RPBE ΔSCF on r2SCAN+rVV10 geometries gives a surface Cu atom (bonded to 9 Cu, and to Si and Br of the adsorbate; 0.1 Å above the adsorbate-free surface's top heavy atom) beside reacted SiH2Br2 (split into BrH2Si (on Cu) and Br (on Cu)) on adsorbate-free Cu (111) facet (θ = 1.14 nm⁻²) (remark: its lab check passed, but had no case like this; other products may be lower) a Cu 2p3/2 core-level binding energy (CLBE, Fermi-level reference, aligned to one measured peak) of 932.81 eV and a Cu 2p3/2 core-level shift with respect to the substrate line of 0.00 eV.